DFT results

formula	symmetry	system	observed	theory	remark	result
rhombohedral thallium arsenic selenide	R3m	+2.25% [1-100] uniaxial strain	unstrained Tl3AsSe3 (R3m): refractive index = 3.15 (single crystal, at 3390 nm, light polarised perpendicular to [100])	PBEsol	doubtful	average high-frequency dielectric constant 14.40; polarization-averaged long-wavelength refractive index 3.795
hexagonal CoGaO3 (cobalt gallium oxide)	P63/mmc	-	-	WC	doubtful: it includes the strain energy of another functional's geometry	formation enthalpy -1.27 eV/atom
monoclinic ordered In2S0.5Se0.5Te2	Cm	keeping the Sb4SSeTe4 lattice	-	HSEsol	doubtful: the gap is so narrow that the bands may be crossed or inverted	calculated bandgap 0.14 eV
trigonal Sn3Br2I4	P-3m1	-	-	SOGGA	-	calculated bandgap 1.53 eV